Calculated properties

| Crystal | Space group | System | Method | Result |
|---|---|---|---|---|
| (001)-oriented CaIn2Ir4Sn4 surface | I-42m | 9.6 Å film | DFT (PBEsol) | surface energy per unit area 1.6 J m-2 |
| CaIrP | I41md | (100) surface, 8.3 Å film | DFT (PBEsol) | workfunction 3.3 eV |